Simulation summary

clean TiN(100) surface after addition of 2.8 F/nm², recoil ejection of TiF from the surface, kick along the outward normal to the group TiF as a whole, which has 5 Ti-N bonds to the surface and whose Ti lies 1.82 Å below the highest atom, 0.71 nm² cell at 0 K by DFT-r2SCAN (remark: not checked against measurements) → frozen-atom removal energy (to take neutral TiF far away with every atom frozen) 8.25 eV